Computed values

SrCoPdO6 [P312] | HSE06 | largest spin moment on one atom: 1.154 μB